[Sn(SO₄)(H₂O)₃] dissolved in water, distorted seesaw, singlet, ligand bound by 1 sulfuryl O; ligand, in any protonation state: sulfate by ωB97M-V/SMD//B3LYP-D4 with no outer waters → Wiberg bond order from Sn to the ligand's sulfuryl O 0.48, minimum Sn–water Wiberg bond order 0.23, maximum Sn–OH₂ Wiberg bond index 0.36